{"compound": "Ca2FeNbO6", "space_group": "P21/c", "method": "PBE", "ρ [g/cm^3]": 4.52, "energy relative to competing phases [meV per atom]": 15, "cohesive energy Ec [eV atom⁻¹]": 5.98}
{"compound": "RbNa2BO3", "space_group": "Pmmn", "method": "HSE06", "theoretical min. direct gap [eV]": 5.11}